{"formula": "BaCdSbF", "sg": "#129", "xc": "Boltzmann equation in r2SCAN", "relative coherence contribution to the lattice thermal conductivity at 300 K (BTE, r2SCAN) [%]": 4.58, "ratio of maximum to minimum directional lattice thermal conductivity at 300 K from the Boltzmann transport equation with the r2SCAN functional": 1.62, "minimum over directions of the lattice thermal conductivity κl at 300 K from r2SCAN Boltzmann transport [W m-1 K-1]": 1.52, "⟨Γ/ω⟩ (phonon BTE, r2SCAN, 300 K) [%]": 3.32, "lattice thermal conductivity (κxx + κyy + κzz)/3 at 300 K in r2SCAN [W m-1 K-1]": 2.1}
{"formula": "Ca₉Bi₃N₂", "sg": "#164", "xc": "r2SCAN meta-GGA", "net spin moment [μB per atom]": 0.00}